| Compound | Space group | Method | Strongest infrared line [cm-1] | Strongest infrared line's intensity [km/mol] | Total infrared intensity [km/mol] | Highest polar longitudinal frequency [cm-1] |
|---|---|---|---|---|---|---|
| orthorhombic BeTe₂Zn | #31 | r2SCAN+rVV10 and r2SCAN | 415 | 298 | 1059 | 487 |
| orthorhombic tin monoxide (SnO) | #31 | r2SCAN+rVV10 and r2SCAN | 353 | 603 | 1693 | 629 |